Computed values

1. Rh4Co6NiRu (P-1): HSE06 density of states within about 0.4 eV of the Fermi level 0.416 states/eV per atom, spin polarisation near the Fermi level -35.59 %, largest spin moment on one atom 2.261 μB
2. cubic Rb2MgMnF6 (Fm-3m, cubic), spins alternating (001) planes: TPSSh largest spin moment on one atom 4.636 μB